First-principles data

| Compound | Symmetry | Theory | Volume [Å³/atom] |
|---|---|---|---|
| Ga2Y6O | Fm-3m | MACE-MPA-0 (machine-learned potential) | 24 |